Computed values

According to PBEsol (partly with r2SCAN force constants) + T-matrix, Si in an interstitial position in α-alumina (charge +4) (remark: not checked against measurements; the defect's scattering is probably a little low; a charged defect's resonance can depend on the cell's size) has a lowest resonant phonon-scattering frequency, sharp or broad, from the scattering phase shifts of 6.0 THz.
According to r2SCAN + T-matrix, Cr in an interstitial position in boron nitride (F-43m) (neutral) (remark: not checked against measurements; rough, as an atom is too loosely held to be harmonic) has a lowest resonant phonon-scattering frequency, sharp or broad, from the scattering phase shifts of 2.0 THz.
According to r2SCAN + T-matrix, a substitutional vanadium atom in diamond (carbon) (charge +1, V relaxed off the site) (remark: not checked against measurements) has a lowest resonant phonon-scattering frequency, sharp or broad, from the scattering phase shifts of 9.0 THz.
At the PBEsol (partly with r2SCAN force constants) + T-matrix level, P on Ga's site in zinc-blende GaAs (F-43m) (charge +2) (remark: not checked against measurements; the defect's scattering is probably a little low; a charged defect's resonance can depend on the cell's size) shows a lowest resonant phonon-scattering frequency, sharp or broad, from the scattering phase shifts of 3.2 THz.